{"compound": "NaSO2", "space_group": "P2/c", "system": "(001) surface, 8.6 Å film", "method": "DFT (LDA)", "workfunction [eV]": 4.03}
{"compound": "Hf2TiSiO8", "space_group": "I-4m2", "system": "silicon-site indium (In_Si), 1/4 substitution", "method": "MGGAC", "total spin moment per cell [μ_B]": 1.003, "maximum site-projected spin moment [μ_B]": 0.098}